Computed values

r2SCAN+rVV10 run on Mg2CdZnSe4(110) slab (I-42m) finished: surface energy = 0.57 J/m²
r2SCAN meta-GGA run on In28Ga3AlO48 (P-1) finished: density = 6.93 g/cm³, energy above competing phases = 23 meV/atom, cohesive energy = 4.59 eV/atom
r2SCAN, against HSE06's band edges run on 6H-silicon carbide (P63mc), Cu dopant on a Si site finished: defect's donor level, below the conduction-band bottom = 2.39 eV, defect's acceptor level, above the valence-band top = 1.51 eV, defect's deepest level, from the nearer band edge = 1.41 eV
r2SCAN meta-GGA run on Nb2V2C3 (C2/m), interstitial He finished: binding energy of one added He atom = -3.09 eV, volume that one added He atom takes up = 5.8 Å³, change of the cell's net moment with one He atom added = 0.00 μB
r2SCAN meta-GGA run on Cs2SnSb2S6 (P-3), (0001) surface finished: ionization potential = 3.46 eV
HSE06+D3 run on LaGaSe2 (Pmc21) finished: volume = 23.4 Å³ per atom
r2SCAN, harmonic run on CoRhAs (Pnma) finished: lowest optical phonon at Γ (negative if imaginary) by r2SCAN = 75 cm⁻¹, highest phonon at Γ without the LO shift by r2SCAN = 308 cm⁻¹, lowest phonon among the waves that double the cell (negative if imaginary) by r2SCAN = 47 cm⁻¹, most imaginary phonon (negative, or 0 if there is none) by r2SCAN = 0 cm⁻¹, top of the phonon spectrum by r2SCAN = 308 cm⁻¹, mean phonon frequency by r2SCAN = 176 cm⁻¹
r2SCAN meta-GGA run on La2WN3(40-1) slab (C2/m) finished: work function = 2.63 eV
HSE06 hybrid DFT run on Ca16Al24Cr3WO64 (I-4) finished: calculated band gap = 4.10 eV
the study of a defect (r2SCAN, against HSE06's band edges, with one trapped carrier's self-interaction removed) run on zinc orthotitanate (Zn2TiO4) (Imma), H interstitial defect finished: defect's formation energy in mid-gap, under the growth that favours it = 0.39 eV
r2SCAN+rVV10 run on Ba7Al4Ge9 (Fmm2) finished: shear modulus = 31 GPa, Young's modulus = 75 GPa
r2SCAN meta-GGA run on YCu9Sn2 (P4/mbm) finished: volume = 14.5 Å³ per atom